| Compound | Symmetry | Case | Method | Remark | Result |
|---|---|---|---|---|---|
| intermetallic Ca2Zn2Al | #71 | - | HSE06 | - | DOS near E_F (about ±0.2 eV) 0.403 states/eV per atom; Hill-averaged shear modulus G_H 33.04 GPa; E_VRH 79.02 GPa; Poisson's ratio (Hill) 0.196; polycrystalline longitudinal sound velocity 5.114 km/s; polycrystalline transverse sound velocity 3.145 km/s |
| intermetallic HfIrCu | #63 | (010) biaxial strain, ε = +1.6% | HSE06 | without LO-TO splitting | top zone-centre optical mode 217 cm⁻¹ |